Calculations on gaseous SiFClBr (name: bromochlorofluorosilyl radical) with binary-encounter-Bethe (BEB) theory on Hartree-Fock orbitals with an ωB97M-V threshold (remark: this method missed its lab check) yield a maximum total EI cross section of 10.1 Å².

With PBEsol (partly with r2SCAN force constants) + T-matrix, we obtain for Co_i in diamond (C) (defect charge of -1) (remark: not checked against measurements; from a small supercell, whose images affect the defect strongly) a f_res,min from the phonon scattering phase shifts, sharp or broad resonance of 5.8 THz.

Calculations on the (Ge_Y–H_i) defect complex in C-type Y2O3 (charge state 0, C1 symmetry) with PBEsol at r2SCAN's lattice yield a bond length r(H–O) in the defect centre of 1.014 Å.

With HSE06 ΔSCF, we obtain for a Ge atom (bonded to 3 O at 1.88 to 1.92 Å; 1.6 Å from the defect's centre; 5.1 Å into the amorphous GeO2 from the interface) at an O vacancy (charge 0; 4.9 Å into the amorphous GeO2 from the interface) in a stack of GeO2 on (001)-oriented Ge (remark: atoms' shifts narrowly missed their lab check; one small model of the interface; atoms move off their sites; without the defect, a final state kept from drawing electrons into an empty level) an EB(Ge 2p, with defect) − EB(Ge 2p, same atom without defect) of -2.61 eV.